With r²SCAN, we obtain for BaNiRuAs$_2$ [I-4m2, #119] a net spin moment of 0.1 Bohr magnetons per atom.